When a single Al adatom at an Ag-substituted A-type step of Al(111), with every second edge atom replaced by Ag is calculated with r2SCAN+rVV10 (remark: this method missed its lab check on metal adatoms; the adatom is metastable, as it's lower once it enters or rearranges the surface; the added element's arrangement is assumed), the Ead at the lower side of the step edge (isolated-atom reference, negative = stable) is -3.588 eV.
We ran RPBE on a single Al adatom at a B step (with a triangular microfacet) of Os(0001) (remark: the same calculation in r2SCAN+rVV10 missed its lab check on metal adatoms) and found that its Ead at the lower side of the step edge (isolated-atom reference, negative = stable) is -4.347 eV.